Computed values

Ag2F7NaTi (#8) by r2SCAN => V/N 13.0 Å^3/atom
Ta3MoRu4Au4 (Imm2) by r2SCAN => density of states within about 0.4 eV of the Fermi energy 0.549 states/eV per atom, highest Γ-point phonon frequency of the simulation cell 228.1 cm^-1